First-principles data

When a thenardite-type Cd$_{2}$SiO$_{4}$(001) slab (terminated by 2 O over Cd$_{2}$Si, from the bulk band edges) is calculated with HSE, the ionization potential (IP) is 7.8 eV.
When the (131) surface of Mg2NiO3 (C2/m) (ending in Mg2NiO3 over Mg2NiO3, from the bulk band edges) is calculated with HSE, the ionization potential (IP) is 5.7 eV.
When a Ni2 O4 Ti1(100) slab (Fd-3m) (terminated by half a plane of Ni$_{2}$O$_{4}$ over Ti, from the bulk band edges) is calculated with r²SCAN+U, the ionization potential (IP) is 7.0 eV.
When a Be1 Sb2 Si1(101) slab (I-42d) (terminated by half a plane of Sb over Be, from the bulk band edges) is calculated with r²SCAN+rVV10, the ionization potential (IP) is 4.4 eV.
We ran HSE on a B2 H13 Mg1 N3(001) slab (P2$_{1}$/c) (terminated by N (out of NH) over half a plane of H, H (out of NH) and HB, from the bulk band edges) and found that its ionization potential (IP) is 7.9 eV.
When a Bi3 Ga1 O6(110) slab (Cmc2$_{1}$) (terminated by O over Bi, O and Ga, from the bulk band edges) is calculated with HSE, the ionization potential (IP) is 6.2 eV.
We ran HSE on an As1 Bi1 Mg1 O5(01-1) slab (P-1) (terminated by O over O, from the bulk band edges) and found that its ionization potential (IP) is 8.7 eV.
When the (100) surface of Cu2InAlSeS3 (P1) (ending in Cu over S, from the bulk band edges) is calculated with HSE, the ionization potential (IP) is 6.0 eV.